Calculated properties

According to r²SCAN+rVV10, the etch step *Al + *F → AlF(g) (the Al is an adatom, and takes F from the terrace) on NiAl(110) with 1.1 F per nm² on its terrace (0.92 nm² cell) has a Bader charge of the reacting F at the TS of -0.92 e.
At the rev-vdW-DF2 level, cyclo[C(CH2CH3)CH2CH2CH2CH2]* + * → cyclo[C(CH2CH3)CH2CH2CH2CH]* + H* over Ru(10-11) shows a C-H bond length in the transition state (breaking bond) of 1.44 Å, an abs(ν_imag) at the TS, rigid slab of 448 1/cm, a transition-state net Bader charge of the adsorbate of -0.13 e and a zero-point vibrational energy correction to the forward reaction barrier of -0.08 eV.
According to r²SCAN+rVV10, the etch step CHF3(g) → CF2 (near the surface, with no covalent bond to it) + F (on 1 Hf) + H (on 1 O) (CHF3 breaking its C-F bond) on unmodified (-111) face of monoclinic-phase HfO2 (1.31 nm² cell) has a ZPE correction to the activation energy from the adsorbed state of -0.18 eV, a zero-point vibrational energy correction to the TS energy, with separated reactants as the zero of energy of -0.15 eV, a ZPVE correction to the adsorption energy before reaction of 0.03 eV and a reaction ZPE change, ΔZPE_rxn (product minus separated reactants) of -0.09 eV.
According to r²SCAN+rVV10, a wurtzite-structured AlN(0001) thin film with cobalt (0001) top and bottom electrodes shorted together (8 cation planes thick, hcp Co strained to fit the film, abrupt single-domain model) (remark: not checked against measurements) has a lower principal value of the electrode's lattice-mismatch strain when fitted to the film (positive if stretched) of -4.0 % and a principal strain ε_max of the electrode constrained to the film lattice (negative if compressive) of -4.0 %.
According to r²SCAN+rVV10, the band of the O-H stretch of OH bonded to Ge (one mode per cell) at the reacting site after the step H2O(g) → OH* + H* (at the two atoms of one dimer (bare Ge and bare Ge)) on Si(001)-2×1 with all other surface sites capped by H (2.4 nm² cell) (remark: not checked against measurements; this method's intensities are noisy on Si and Ge, and weak ones by twofold or more; the product may have lower forms) has an integrated IR absorption intensity per cell, polarised along the surface normal of 14 km/mol.
At the ωB97X-D3(BJ) level, gaseous PH2(iPr)⁺ (doublet, cation of: isopropylphosphine) shows a Hirshfeld partial charge on phosphorus of 0.51 e, a net Hirshfeld charge on each monatomic H ligand of the central P of 0.09 e, a sum of Hirshfeld atomic charges over the isopropyl group of 0.32 e, a Hirshfeld spin on P of 0.79, a Hirshfeld spin population per terminal H on the central P of 0.04 and a Hirshfeld spin population on the isopropyl ligand of 0.14.
According to PBE0-D3(BJ)/SMD//B3LYP-D4, Si-O bond breaking by NH2O⁻(aq) in SiO2 modeled as a SiF3-OSiH3 cluster (3 further explicit waters, etchant at 1 mol/L, associative path) (remark: this method missed its lab check) has a Gibbs energy of the Si–O bond-forming transition state TS4 referenced to infinitely separated reactants at 25 °C of -37.0 kJ/mol, a free energy ΔG of the fourth reaction intermediate referenced to infinitely separated reactants (adduct, 25 °C) of -65.8 kJ/mol, a Gibbs energy of the fifth transition state relative to the separated reactants (Si-O breaks and H transfer, 25 °C) of -21.9 kJ/mol and a relative free energy of the product complex (PC) at 25 °C, with the sum of the isolated reactants set to zero of -59.8 kJ/mol.
At the LAK on r²SCAN geometries level, an In atom (bonded to 5 O; 3.86 Å from the defect) at interstitial H (charge -1; as H on metal; nearest metals In at 1.9 Å, Zn at 2.0 Å, In at 2.0 Å, Ga at 3.2 Å and In at 3.5 Å) in In-Ga-Zn oxide (amorphous, 4:1:1 metal atomic ratio) (remark: such values missed their lab check, which had only other elements; a learned potential made the glass; usually not the lowest form at this charge) shows a ¹¹⁵In quadrupole coupling C_Q (eQV_zz/h) of 108 MHz.
At the r²SCAN+rVV10 level, a free-standing (010) slab of polar orthorhombic (Pca21) ZrO2 with 6 cation layers (polar axis c, with 2 H2O taken up on each face per 27 Å² cell) (remark: not checked against measurements; sensitive to the arrangement of H; the k-mesh can miss a band edge) shows an electron affinity from the bulk CBM, averaged over both surfaces of 2.82 eV.
At the ωB97X-D3(BJ) level, gaseous MoCl4I⁻ (triplet, anion of: tetrachloroiodomolybdenum) shows a Hirshfeld partial charge on molybdenum of 0.48 e, a min. signed Hirshfeld charge on one Cl atom of -0.38 e, a maximum Hirshfeld partial charge among the Cl atoms of -0.23 e, a Hirshfeld partial charge on iodine of -0.40 e, a Hirshfeld spin on Mo of 1.64 and a lowest Hirshfeld spin population on a single Cl atom of 0.05.
According to ωB97M-V//ωB97X-D3(BJ), gaseous CS (name: carbon monosulfide) has a C-centred 2p character of the orbital holding the additional electron in the structurally relaxed anion of 63 %, a S-centred 3p character of the orbital holding the additional electron in the structurally relaxed anion of 30 %, a residual weight of the relaxed anion's extra-electron orbital after projecting out the occupied free-atom shells of 7 % and an rms radius of the added electron's orbital at the anion equilibrium geometry of 1.8 Å.
At the RPBE//rev-vdW-DF2 level, the surface reaction SiFCH3(a) → CH3(a) + SiF(a) on Si-terminated MnP-structured RhSi(011) (axes b < a < c) shows an activation energy from the adsorbed reactant of 0.90 eV.